Calculated properties

Cu2BeGeSe4 (I-4) by the study of doping limits (r2SCAN, against HSE06's band edges) → VBM-referenced Fermi energy at the hole-doping limit 0.02 eV, n-type Fermi-level limit below E$_C$ 0.59 eV
BaTm$_2$Te$_4$ (Pnma, orthorhombic) by HSE (remark: 4f levels left out) → calculated minimum direct band gap 1.41 eV, calculated band gap with SOC 1.17 eV
In$_3$Se$_2$S$_2$ (C2/m, monoclinic), neutral Va$_{S}$ center by r²SCAN → net moment change per monovacancy (ΔM$_{vac}$) 0.00 Bohr magnetons
C40 vanadium disilicide by linear response in LDA → Stoner factor (maximum value) 0.70